cubic Ag1 Pd1 Sc2(110) surface [Fm3̄m], 9.4 Å thick layer / rev-vdW-DF2 (remark: doubtful: it includes the strain energy of another functional's geometry) / γ_surf: 1.3 J/m²